Task: estimate the DFT-r2SCAN result for YScPd4Ga2 in P-6m2, No. 187.
Answer: resistivity times mean free path along worst axis 21.2 ×10⁻¹⁶ Ω m²